{"formula": "reaction Ti(CH3CH(CH3)O)4* + H* → Ti(CH3CH(CH3)O)3* + CH3CH(CH3)OH* on Al-terminated γ-TiAl(110)", "xc": "harmonic transition-state theory on r²SCAN+rVV10//rev-vdW-DF2", "remark": "the same calculation in rev-vdW-DF2 missed its lab check on barriers; the slab's lower magnetic state isn't used", "log10 of the forward rate constant in site⁻¹ s⁻¹ at 200 °C and unit coverages": -8.9, "log10 of the forward rate constant in site⁻¹ s⁻¹ at 300 °C and unit coverages": -4.7, "log10 of the forward rate constant in site⁻¹ s⁻¹ at 400 °C and unit coverages": -1.7, "log₁₀(k_−1/s⁻¹), reverse step, per site with θ = 1 for each reacting adsorbate, T = 300 °C": 6.3}
{"formula": "the reaction MoO2Br2* → MoOBr2* + O* on Mo(110) precovered with 7.1 CH3 per nm²", "case": "1.12 nm² cell", "xc": "harmonic transition-state theory on optB88-vdW//rev-vdW-DF2", "remark": "the same calculation in rev-vdW-DF2 missed its lab check on clean surfaces' barriers; may be too fast, as any rise to the separated fragments isn't counted", "decadic logarithm of the forward rate coefficient in s⁻¹ at 200 °C": 3.0, "decadic logarithm of the forward rate coefficient in s⁻¹ at 300 °C": 4.7, "decadic logarithm of the forward rate coefficient in s⁻¹ at 400 °C": 5.9, "log₁₀ of the reaction probability per gas-surface collision at 300 °C, without blocking by the layer": 0.0}
{"formula": "bond scission of adsorbed CCCHCHCHCO that gives CCHCHCHCC* and O* on copper (111)", "xc": "harmonic transition-state theory on RPBE//rev-vdW-DF2", "decadic logarithm of the forward rate coefficient in s⁻¹ at 200 °C": -9.0, "decadic logarithm of the forward rate coefficient in s⁻¹ at 300 °C": -5.6, "decadic logarithm of the forward rate coefficient in s⁻¹ at 400 °C": -3.1, "log₁₀(k_−1/s⁻¹), reverse step, per site with θ = 1 for each reacting adsorbate, T = 300 °C": 5.2}
{"formula": "surface dissociation step H2(ad) → 2 H(ad) on ruthenium(10-11)", "xc": "harmonic transition-state theory on r²SCAN+rVV10//rev-vdW-DF2", "remark": "the same calculation in rev-vdW-DF2 missed its lab check on barriers; it probably has a faster way to split", "decadic logarithm of the forward rate coefficient in s⁻¹ at 200 °C": 13.0, "decadic logarithm of the forward rate coefficient in s⁻¹ at 300 °C": 13.1, "decadic logarithm of the forward rate coefficient in s⁻¹ at 400 °C": 13.1, "log₁₀(k_−1/s⁻¹), reverse step, per site with θ = 1 for each reacting adsorbate, T = 300 °C": 5.7, "log10 of the reactive sticking coefficient at 300 °C": 0.0}
{"formula": "the reaction Al(CH3)Cl* → AlCl* + CH3* on Al/Ni-terminated NiAl(110)", "xc": "harmonic transition-state theory on RPBE//rev-vdW-DF2", "decadic logarithm of the forward rate coefficient in s⁻¹ at 200 °C": 3.1, "decadic logarithm of the forward rate coefficient in s⁻¹ at 300 °C": 4.7, "decadic logarithm of the forward rate coefficient in s⁻¹ at 400 °C": 5.8, "log₁₀(k_−1/s⁻¹), reverse step, per site with θ = 1 for each reacting adsorbate, T = 300 °C": 11.3}
{"formula": "reaction Al(Me-amd)I* → AlI* + Me-amd* on Al-terminated θ-CuAl2(001)", "case": "Me-amd: N,N'-dimethylacetamidinate", "xc": "harmonic transition-state theory on r²SCAN+rVV10//rev-vdW-DF2", "remark": "the same calculation in rev-vdW-DF2 missed its lab check on barriers", "decadic logarithm of the forward rate coefficient in s⁻¹ at 200 °C": 8.3, "decadic logarithm of the forward rate coefficient in s⁻¹ at 300 °C": 9.3, "decadic logarithm of the forward rate coefficient in s⁻¹ at 400 °C": 10.0, "log₁₀(k_−1/s⁻¹), reverse step, per site with θ = 1 for each reacting adsorbate, T = 300 °C": 10.4}
{"formula": "reaction NiCp(NO)* + H* → Ni(NO)* + CpH* on Si-terminated NiSi2(111)", "xc": "harmonic transition-state theory on optB88-vdW//rev-vdW-DF2", "remark": "the same calculation in rev-vdW-DF2 missed its lab check on barriers; a much lower path may exist", "log10 of the forward rate constant in site⁻¹ s⁻¹ at 200 °C and unit coverages": -2.2, "log10 of the forward rate constant in site⁻¹ s⁻¹ at 300 °C and unit coverages": 0.7, "log10 of the forward rate constant in site⁻¹ s⁻¹ at 400 °C and unit coverages": 2.7, "log₁₀(k_−1/s⁻¹), reverse step, per site with θ = 1 for each reacting adsorbate, T = 300 °C": -0.1}
{"formula": "bond scission of adsorbed CH3C(CH2)CH3 that gives CH3C(CH)CH3* and H* on rhodium (111)", "xc": "harmonic transition-state theory on RPBE//rev-vdW-DF2", "decadic logarithm of the forward rate coefficient in s⁻¹ at 200 °C": 9.4, "decadic logarithm of the forward rate coefficient in s⁻¹ at 300 °C": 10.0, "decadic logarithm of the forward rate coefficient in s⁻¹ at 400 °C": 10.4, "log₁₀(k_−1/s⁻¹), reverse step, per site with θ = 1 for each reacting adsorbate, T = 300 °C": 8.1, "log10 of the reactive sticking coefficient at 300 °C": -7.6}
{"formula": "SiH2F2* -> SiHF2* + H* on δ-Ni2Si(100) with Ni termination, in the b < a < c setting", "xc": "harmonic transition-state theory on rev-vdW-DF2", "remark": "this method missed its lab check on barriers; it probably has a faster way to split", "decadic logarithm of the forward rate coefficient in s⁻¹ at 200 °C": 12.1, "decadic logarithm of the forward rate coefficient in s⁻¹ at 300 °C": 12.3, "decadic logarithm of the forward rate coefficient in s⁻¹ at 400 °C": 12.4, "log₁₀(k_−1/s⁻¹), reverse step, per site with θ = 1 for each reacting adsorbate, T = 300 °C": 12.2, "log10 of the reactive sticking coefficient at 300 °C": 0.0}
{"formula": "bond scission of adsorbed HCHO that gives HCO* and H* on cobalt (0001)", "xc": "harmonic transition-state theory on optB88-vdW//rev-vdW-DF2", "remark": "the same calculation in rev-vdW-DF2 missed its lab check on barriers", "decadic logarithm of the forward rate coefficient in s⁻¹ at 200 °C": 11.6, "decadic logarithm of the forward rate coefficient in s⁻¹ at 300 °C": 11.9, "decadic logarithm of the forward rate coefficient in s⁻¹ at 400 °C": 12.1, "log₁₀(k_−1/s⁻¹), reverse step, per site with θ = 1 for each reacting adsorbate, T = 300 °C": 8.7, "log10 of the reactive sticking coefficient at 300 °C": 0.0}
{"formula": "reaction Ir(CH3CH(CH2)CH3)F5* → Ir(CH3C(CH2)CH3)F5* + H* on Al/Ir-terminated IrAl(110)", "xc": "harmonic transition-state theory on RPBE//rev-vdW-DF2", "remark": "a bond is so stretched that an adsorbate may be little more than its pieces", "decadic logarithm of the forward rate coefficient in s⁻¹ at 200 °C": 6.7, "decadic logarithm of the forward rate coefficient in s⁻¹ at 300 °C": 7.9, "decadic logarithm of the forward rate coefficient in s⁻¹ at 400 °C": 8.7}
{"formula": "the reaction SiI3CH3* → CH3* + SiI3* on Si-terminated Mo3Si(110)", "xc": "harmonic transition-state theory on RPBE//rev-vdW-DF2", "decadic logarithm of the forward rate coefficient in s⁻¹ at 200 °C": -5.8, "decadic logarithm of the forward rate coefficient in s⁻¹ at 300 °C": -2.5, "decadic logarithm of the forward rate coefficient in s⁻¹ at 400 °C": -0.2, "log₁₀(k_−1/s⁻¹), reverse step, per site with θ = 1 for each reacting adsorbate, T = 300 °C": -6.3, "log10 of the reactive sticking coefficient at 300 °C": -16.0}
{"formula": "reaction Co(iPr-amd)2* → Co(iPr-amd)* + iPr-amd* on Si-terminated CoSi2(111)", "case": "iPr-amd: N,N'-diisopropylacetamidinate", "xc": "harmonic transition-state theory on optB88-vdW//rev-vdW-DF2", "remark": "the same calculation in rev-vdW-DF2 missed its lab check on barriers; the barrier may be far too high, as the path may not begin at the reactant's lowest pose; DFT didn't follow the whole path", "decadic logarithm of the forward rate coefficient in s⁻¹ at 200 °C": 2.8, "decadic logarithm of the forward rate coefficient in s⁻¹ at 300 °C": 4.7, "decadic logarithm of the forward rate coefficient in s⁻¹ at 400 °C": 6.0, "log₁₀(k_−1/s⁻¹), reverse step, per site with θ = 1 for each reacting adsorbate, T = 300 °C": -16.7, "log10 of the reactive sticking coefficient at 300 °C": 0.0}
{"formula": "elementary step SiCl3CH2CHCH2* → SiCl2CH2CHCH2* + Cl* on the Si-terminated (011) surface of MnP-type RhSi (axes b < a < c)", "xc": "harmonic transition-state theory on RPBE//rev-vdW-DF2", "remark": "the reactant is unbound in this method, so this means little", "decadic logarithm of the forward rate coefficient in s⁻¹ at 200 °C": 1.1, "decadic logarithm of the forward rate coefficient in s⁻¹ at 300 °C": 3.2, "decadic logarithm of the forward rate coefficient in s⁻¹ at 400 °C": 4.6}
{"formula": "SiCl3* → SiCl2* + Cl* on the Si-terminated C54-TiSi2(111) surface", "xc": "harmonic transition-state theory on RPBE//rev-vdW-DF2", "decadic logarithm of the forward rate coefficient in s⁻¹ at 200 °C": 11.5, "decadic logarithm of the forward rate coefficient in s⁻¹ at 300 °C": 11.7, "decadic logarithm of the forward rate coefficient in s⁻¹ at 400 °C": 11.9, "log₁₀(k_−1/s⁻¹), reverse step, per site with θ = 1 for each reacting adsorbate, T = 300 °C": 12.1}
{"formula": "H loss from cyclic CH2CH2CH2CH2CH2CH* to cyclic CH2CH2CH2CH2CHCH* and adsorbed H on Al-terminated Al3Ti(110)", "xc": "harmonic transition-state theory on RPBE//rev-vdW-DF2", "decadic logarithm of the forward rate coefficient in s⁻¹ at 200 °C": 0.5, "decadic logarithm of the forward rate coefficient in s⁻¹ at 300 °C": 2.7, "decadic logarithm of the forward rate coefficient in s⁻¹ at 400 °C": 4.3, "log₁₀(k_−1/s⁻¹), reverse step, per site with θ = 1 for each reacting adsorbate, T = 300 °C": 4.2}